| crystal | symmetry | system | functional | remark | result |
|---|---|---|---|---|---|
| CaNiGe | P4/nmm | - | PBEsol+DMFT | - | largest lasting magnetic moment of any d shell in the paramagnetic regime 0.094 Bohr magnetons; largest instantaneous d-shell moment m_inst 0.975 Bohr magnetons; quasiparticle mass enhancement 1.200 |
| tetragonal Mn3Co5Ni2 | P4/mmm, #123 | - | PBEsol+DMFT | not the ground state | largest lasting magnetic moment of any d shell in the paramagnetic regime 2.410 Bohr magnetons; largest instantaneous d-shell moment m_inst 2.937 Bohr magnetons |
| HfZrMoIr | F-43m | neutral Ir vacancy, 32-atom cell | PBEsol+DMFT | - | largest lasting magnetic moment of any d shell in the paramagnetic regime 0.170 Bohr magnetons; largest instantaneous d-shell moment m_inst 1.705 Bohr magnetons |
| tetragonal HgFeC4N4S4 | I-4, #82 | - | PBEsol+DMFT | - | largest lasting magnetic moment of any d shell in the paramagnetic regime 3.644 Bohr magnetons; largest instantaneous d-shell moment m_inst 3.707 Bohr magnetons |
| Ti6SnSb2 | - | thin film exposing the (10-10) face, ca. 12 Å thick, in the ordered crystal's own setting, outermost Ti sites occupied by Zr | PBEsol+DMFT | - | largest lasting magnetic moment of any d shell in the paramagnetic regime 0.413 Bohr magnetons; largest instantaneous d-shell moment m_inst 1.712 Bohr magnetons; quasiparticle mass enhancement 1.226 |
| hexagonal Fe3C | P6322, #182 | neutral O_i defect, cell size N_atoms = 24 | PBEsol+DMFT | - | largest lasting magnetic moment of any d shell in the paramagnetic regime 1.418 Bohr magnetons; largest instantaneous d-shell moment m_inst 2.176 Bohr magnetons |
| tetragonal Sr2Ag2NiO2Se2 | I4/mmm, #139 | neutral V_Ag defect, cell size N_atoms = 36 | PBEsol+DMFT | - | largest lasting magnetic moment of any d shell in the paramagnetic regime 1.585 Bohr magnetons; largest instantaneous d-shell moment m_inst 1.704 Bohr magnetons |
| Mn2CoSn | F-43m | Ti substituting for Mn (next to 4 Mn and 4 Sn), 1 in 16 | PBEsol+DMFT | - | largest lasting magnetic moment of any d shell in the paramagnetic regime 3.575 Bohr magnetons; largest instantaneous d-shell moment m_inst 3.721 Bohr magnetons |
| tetragonal Zr2TaFe (110) | P4mm, #99 | 4.4 Å thin film | PBEsol+DMFT | - | largest lasting magnetic moment of any d shell in the paramagnetic regime 0.407 Bohr magnetons; largest instantaneous d-shell moment m_inst 1.849 Bohr magnetons; quasiparticle mass enhancement 1.168 |
| monoclinic Mg2RuCoSb2 | C2/c, #15 | Al_Co defect, 1/4 substitution | PBEsol+DMFT | - | largest lasting magnetic moment of any d shell in the paramagnetic regime 0.542 Bohr magnetons; largest instantaneous d-shell moment m_inst 1.407 Bohr magnetons |
| Ag4CoIr3Te8 | R-3m | - | PBEsol+DMFT | - | largest lasting magnetic moment of any d shell in the paramagnetic regime 0.131 Bohr magnetons; largest instantaneous d-shell moment m_inst 1.313 Bohr magnetons |
| orthorhombic YRu2CP | Cmcm, #63 | - | PBEsol+DMFT | - | largest lasting magnetic moment of any d shell in the paramagnetic regime 0.047 Bohr magnetons; largest instantaneous d-shell moment m_inst 1.494 Bohr magnetons; quasiparticle mass enhancement 1.088 |